Calculated properties

1. a single C adatom on Ag(110): r2SCAN+rVV10 (remark: this method missed its lab check on barriers; the adatom is metastable, as it's lower once it enters or rearranges the surface) lowest hopping diffusion barrier 0.215 eV
2. single Ti atom adsorbed on Ta(110) at a biaxial strain of −3%: DFT-PBEsol (remark: not checked against measurements; functionals disagree on its spin) lowest hopping diffusion barrier 0.236 eV